1. triclinic K6B2Sb2AsP (No. 1): r2SCAN mean distance from Sb to its nearest neighbour 2.104 Å